{"compound": "amorphous In-Ga-Zn oxide (In:Ga:Zn = 2:2:1)", "system": "O atom (bonded to 1 In, 2 Ga and 1 Zn; to 1 In and 2 Ga without the defect; 3.43 Å from the defect) at interstitial H (charge -1; as H on metal; nearest metals Ga at 1.6 Å, In at 2.7 Å, Zn at 2.8 Å, In at 3.1 Å and Ga at 3.5 Å)", "method": "LAK on r2SCAN geometries", "remark": "such values missed their lab check; a learned potential made the glass; usually not the lowest form at this charge; includes a lasting rearrangement of the glass", "¹⁷O quadrupole coupling C_Q (eQV_zz/h) [MHz]": 2.88}
{"compound": "a-InGaZnO (In:Ga:Zn = 4:2:3)", "system": "O atom (bonded to 3 In; 3.17 Å from the defect) at an O vacancy (charge 0; the missing O was bonded to 3 In; nearest metals In at 1.5 Å, In at 2.1 Å, In at 2.5 Å, Zn at 2.8 Å and Zn at 3.3 Å)", "method": "HSE06 on r2SCAN geometries", "remark": "such values missed their lab check; a learned potential made the glass; the sign means little, as η is near 1", "¹⁷O quadrupole coupling C_Q (eQV_zz/h) [MHz]": -3.82}
{"compound": "InGaZnO₄ with an amorphous structure", "system": "O atom (bonded to 1 In, 1 Ga and 1 Zn; 3.21 Å from the defect) at interstitial H (charge +1; as a hydroxyl; nearest metals Zn at 2.4 Å, Zn at 2.5 Å, Zn at 2.6 Å, In at 2.7 Å and Zn at 2.9 Å)", "method": "LAK on r2SCAN geometries", "remark": "such values missed their lab check; a learned potential made the glass; includes a lasting rearrangement of the glass; the sign means little, as η is near 1", "¹⁷O quadrupole coupling C_Q (eQV_zz/h) [MHz]": -2.59}
{"compound": "a-InGaZnO (In:Ga:Zn = 1:3:2)", "system": "O atom (bonded to 2 Ga and 1 Zn at 1.83 to 1.98 Å), defect-free quenched configuration #5", "method": "HSE06 on r2SCAN geometries", "remark": "such values missed their lab check; a learned potential made the glass", "¹⁷O quadrupole coupling C_Q (eQV_zz/h) [MHz]": 5.39}
{"compound": "indium gallium oxide (amorphous, 1 In per 2 Ga)", "system": "O atom (bonded to 3 Ga; 3.78 Å from the defect) at interstitial H (charge +1; as a hydroxyl; nearest metals Ga at 2.4 Å, Ga at 2.4 Å, Ga at 2.7 Å, Ga at 2.8 Å and Ga at 3.0 Å)", "method": "LAK on r2SCAN geometries", "remark": "such values missed their lab check; a learned potential made the glass; includes a lasting rearrangement of the glass", "¹⁷O quadrupole coupling C_Q (eQV_zz/h) [MHz]": 5.24}
{"compound": "a-InGaZnO (In:Ga:Zn = 5:1:3)", "system": "O atom (bonded to 3 In and 1 Zn; 3.99 Å from the defect) at interstitial H (charge -1; as H on metal; nearest metals In at 1.9 Å, In at 1.9 Å, In at 2.5 Å, In at 2.8 Å and Zn at 3.3 Å)", "method": "LAK on r2SCAN geometries", "remark": "such values missed their lab check; a learned potential made the glass; usually not the lowest form at this charge", "¹⁷O quadrupole coupling C_Q (eQV_zz/h) [MHz]": 2.68}
{"compound": "a-InGaZnO (In:Ga:Zn = 2:1:1)", "system": "O atom (bonded to 1 In and 2 Ga at 1.82 to 2.14 Å), defect-free quenched configuration #4", "method": "r2SCAN with semicore states", "remark": "such values missed their lab check; a learned potential made the glass", "¹⁷O quadrupole coupling C_Q (eQV_zz/h) [MHz]": 5.78}
{"compound": "indium gallium oxide (amorphous, 3 In per 1 Ga)", "system": "O atom (bonded to 2 In and 1 Ga; to 3 In and 1 Ga without the defect; 2.86 Å from the defect) at interstitial H (charge -1; as H on metal; nearest metals In at 1.8 Å, In at 1.9 Å, Ga at 2.8 Å, Ga at 3.2 Å and In at 3.5 Å)", "method": "HSE06 on r2SCAN geometries", "remark": "such values missed their lab check; a learned potential made the glass; usually not the lowest form at this charge", "¹⁷O quadrupole coupling C_Q (eQV_zz/h) [MHz]": 4.16}
{"compound": "a-InGaZnO (In:Ga:Zn = 10:1:1)", "system": "O atom (bonded to 4 In; 3.49 Å from the defect) at interstitial H (charge +1; as a hydroxyl; nearest metals In at 2.5 Å, In at 2.7 Å, Zn at 2.7 Å, In at 2.9 Å and In at 3.1 Å)", "method": "r2SCAN", "remark": "such values missed their lab check; a learned potential made the glass", "¹⁷O quadrupole coupling C_Q (eQV_zz/h) [MHz]": -2.37, "η (EFG)": 0.14}
{"compound": "indium gallium oxide (amorphous, 2 In per 1 Ga)", "system": "O atom (bonded to 2 In and 1 Ga; to 3 In and 1 Ga without the defect; 1.81 Å from the defect) at interstitial H (charge +1; as a hydroxyl; nearest metals Ga at 2.4 Å, In at 2.4 Å, Ga at 2.6 Å, Ga at 2.6 Å and In at 2.8 Å)", "method": "LAK on r2SCAN geometries", "remark": "such values missed their lab check; a learned potential made the glass; includes a lasting rearrangement of the glass", "¹⁷O quadrupole coupling C_Q (eQV_zz/h) [MHz]": -3.09}
{"compound": "indium gallium oxide (amorphous, 1 In per 5 Ga)", "system": "O atom (bonded to 2 In and 1 Ga; 2.99 Å from the defect) at interstitial H (charge +1; as a hydroxyl; nearest metals Ga at 2.4 Å, Ga at 2.5 Å, In at 2.5 Å, Ga at 2.8 Å and Ga at 2.9 Å)", "method": "HSE06 on r2SCAN geometries", "remark": "such values missed their lab check; a learned potential made the glass", "¹⁷O quadrupole coupling C_Q (eQV_zz/h) [MHz]": 4.31}
{"compound": "amorphous In-Zn oxide (In:Zn = 1:5)", "system": "O atom (bonded to 2 In and 2 Zn; 3.46 Å from the defect) at an O vacancy (charge 0; the missing O was bonded to 3 In; nearest metals In at 1.8 Å, In at 1.9 Å, In at 2.3 Å, Zn at 3.1 Å and Zn at 3.2 Å)", "method": "LAK on r2SCAN geometries", "remark": "such values missed their lab check; a learned potential made the glass", "¹⁷O quadrupole coupling C_Q (eQV_zz/h) [MHz]": -2.39}
{"compound": "amorphous In-Ga-Zn oxide (In:Ga:Zn = 2:1:3)", "system": "O atom (bonded to 2 In and 1 Zn; to 3 In and 1 Zn without the defect; 2.77 Å from the defect) at an O vacancy holding one H (charge +1; as H on metal; the missing O was bonded to 1 In, 2 Ga and 1 Zn; nearest metals Ga at 1.8 Å, Zn at 2.0 Å, Ga at 2.3 Å, In at 2.6 Å and In at 3.3 Å)", "method": "r2SCAN", "remark": "such values missed their lab check; a learned potential made the glass", "¹⁷O quadrupole coupling C_Q (eQV_zz/h) [MHz]": 3.63, "η (EFG)": 0.74}
{"compound": "a-InGaZnO (In:Ga:Zn = 1:1:4)", "system": "O atom (bonded to 1 In and 3 Zn; 3.91 Å from the defect) at an O vacancy (charge +2; the missing O was bonded to 1 In and 3 Zn; nearest metals Zn at 1.9 Å, Zn at 2.1 Å, In at 2.2 Å, Zn at 2.5 Å and Zn at 3.6 Å)", "method": "HSE06 on r2SCAN geometries", "remark": "such values missed their lab check; a learned potential made the glass", "¹⁷O quadrupole coupling C_Q (eQV_zz/h) [MHz]": -3.94}
{"compound": "a-InGaZnO (In:Ga:Zn = 3:1:1)", "system": "O atom (bonded to 1 In, 1 Ga and 2 Zn; 3.01 Å from the defect) at interstitial H (charge -1; as a hydroxyl; nearest metals Zn at 2.3 Å, Zn at 2.5 Å, In at 2.5 Å, In at 2.8 Å and Ga at 3.0 Å)", "method": "r2SCAN", "remark": "such values missed their lab check; a learned potential made the glass; metals trap two of the electrons, and in HSE06 such forms are almost never as stable as charge +1; includes a lasting rearrangement of the glass", "¹⁷O quadrupole coupling C_Q (eQV_zz/h) [MHz]": -2.89, "η (EFG)": 0.87}
{"compound": "indium zinc oxide (amorphous, 1 In per 3 Zn)", "system": "O atom (bonded to 3 In; to 4 In without the defect; 2.78 Å from the defect) at an O vacancy holding one H (charge +1; as H on metal; the missing O was bonded to 2 In and 2 Zn; nearest metals Zn at 1.8 Å, Zn at 2.3 Å, In at 2.5 Å, In at 2.6 Å and Zn at 2.8 Å)", "method": "LAK on r2SCAN geometries", "remark": "such values missed their lab check; a learned potential made the glass", "¹⁷O quadrupole coupling C_Q (eQV_zz/h) [MHz]": 3.85}
{"compound": "a-InGaZnO (In:Ga:Zn = 3:1:2)", "system": "O atom (bonded to 2 In and 1 Ga; 3.98 Å from the defect) at interstitial H (charge -1; as a hydroxyl; nearest metals Zn at 2.3 Å, Ga at 2.4 Å, Zn at 2.7 Å, In at 2.8 Å and Ga at 2.8 Å)", "method": "r2SCAN", "remark": "such values missed their lab check; a learned potential made the glass; it may ionize in a larger cell; metals trap two of the electrons, and in HSE06 such forms are almost never as stable as charge +1; includes a lasting rearrangement of the glass", "¹⁷O quadrupole coupling C_Q (eQV_zz/h) [MHz]": 5.68, "η (EFG)": 0.40}
{"compound": "gallium zinc oxide (amorphous, 1 Ga per 5 Zn)", "system": "O atom (bonded to 3 Zn; 2.98 Å from the defect) at an O vacancy (charge +2; the missing O was bonded to 4 Zn; nearest metals Zn at 2.1 Å, Zn at 2.3 Å, Zn at 2.3 Å, Zn at 2.4 Å and Zn at 2.9 Å)", "method": "HSE06 on r2SCAN geometries", "remark": "such values missed their lab check; a learned potential made the glass", "¹⁷O quadrupole coupling C_Q (eQV_zz/h) [MHz]": 5.36}
{"compound": "Ga₂O₃ with an amorphous structure", "system": "O atom (bonded to 4 Ga at 1.83 to 2.24 Å), defect-free quenched configuration #3", "method": "r2SCAN", "remark": "such values missed their lab check; a learned potential made the glass", "¹⁷O quadrupole coupling C_Q (eQV_zz/h) [MHz]": -4.20, "η (EFG)": 0.36}
{"compound": "amorphous In2O3", "system": "O atom (bonded to 4 In; 2.91 Å from the defect) at an O vacancy (charge +2; the missing O was bonded to 4 In; nearest metals In at 1.9 Å, In at 2.3 Å, In at 2.6 Å, In at 2.8 Å and In at 3.0 Å)", "method": "HSE06 on r2SCAN geometries", "remark": "such values missed their lab check; a learned potential made the glass", "¹⁷O quadrupole coupling C_Q (eQV_zz/h) [MHz]": 1.40}
{"compound": "a-InGaZnO (In:Ga:Zn = 4:1:1)", "system": "O atom (bonded to 2 In, 1 Ga and 1 Zn; 3.30 Å from the defect) at interstitial H (charge +1; as a hydroxyl; nearest metals Ga at 2.4 Å, In at 2.6 Å, In at 2.6 Å, In at 2.9 Å and Ga at 3.2 Å)", "method": "r2SCAN", "remark": "such values missed their lab check; a learned potential made the glass", "¹⁷O quadrupole coupling C_Q (eQV_zz/h) [MHz]": 1.52, "η (EFG)": 0.39}